Calculated properties

Calculations on BaH6KRu (space group I-4m2) with r2SCAN yield an enthalpy of formation of -0.38 eV/atom. With r2SCAN+rVV10, we obtain for NiTe5Ti2 (space group P-3m1) an enthalpy of formation of -0.62 eV/atom. Calculations on Mg2PtSi (space group P63/mmc) with r2SCAN yield an enthalpy of formation of -0.66 eV/atom. With r2SCAN+rVV10, we obtain for BiGaO2(CO3) (space group Pbcm) an enthalpy of formation of -1.58 eV/atom.